In2Ni6C [#123], neutral Ni monovacancy (13-fold site), 36-atom cell / r²SCAN+rVV10 / average DOS within approximately ±0.4 eV of the Fermi level: 0.613 states/eV per atom
Fe [I4/mmm] / GGA-PBEsol / average DOS within approximately ±0.4 eV of the Fermi level: 1.631 states/eV per atom / maximum local spin moment: 0.000 μ_B; vs lab value: Fe (fcc, Fm-3m): ordered moment 0.7 μB (for Fe, metastable fcc phase)